Simulation summary

| crystal | case | theory | remark | ΔE$_{seg}$ (bulk Cu substitutional reference, negative = exothermic segregation) [eV] |
|---|---|---|---|---|
| Si at the Σ9 (114)[1-10] symmetric tilt grain boundary in fcc Cu | substituting for Cu 3.0 Å from the boundary plane, one solute atom per 1.08 nm² | r²SCAN | this method missed its lab check | -0.05 |